| crystal | symmetry | functional | result | measured |
|---|---|---|---|---|
| K3Nb2Cl15 | C2 | HSE06 hybrid DFT | computed minimum direct energy gap 2.99 eV | - |
| Ba4Pd3Si5 | R3 | r2SCAN meta-GGA | volume 25.2 Å3/atom | - |
| Y2BiPa3O12 | Cmmm | HSE06 hybrid DFT | computed minimum direct energy gap 3.31 eV | - |
| Li4Al3Si3O12Cl | P-43n | r2SCAN, of the electrons alone, at long wavelengths | RI 1.536; birefringence δ 0.000 | - |
| RaPdH3 | I4/mmm | r2SCAN meta-GGA | net magnetization 0.00 Bohr magnetons per atom | - |
| MgHg2TeO6 | C2/m | r2SCAN meta-GGA | computed band gap 1.00 eV | - |
| Na2Au | P6/mmm | r2SCAN meta-GGA | E_f -0.20 eV/atom | - |
| Ga2Ti7O6 | C2/m | r2SCAN+rVV10 | net magnetization 0.00 Bohr magnetons per atom | - |
| CuAuAl2Te4 | I-42m | r2SCAN meta-GGA | mass density 5.98 g cm⁻³; decomposition energy (negative if stable) 35 meV/atom; cohesive energy of the solid 3.32 eV/atom | - |
| ZrO(C4O4) | Pm | r2SCAN+rVV10 | mass density 2.49 g cm⁻³; cohesive energy of the solid 6.49 eV/atom | - |
| CuGeBO4 | I-4 | r2SCAN meta-GGA | mass density 4.71 g cm⁻³; decomposition energy (negative if stable) 121 meV/atom; cohesive energy of the solid 5.32 eV/atom | - |
| cubic niobium carbide | - | r2SCAN, Reuss's bound at 300 K | BR (300 K, r2SCAN) 301 GPa | bulk modulus 320 GPa (298 K, isothermal) |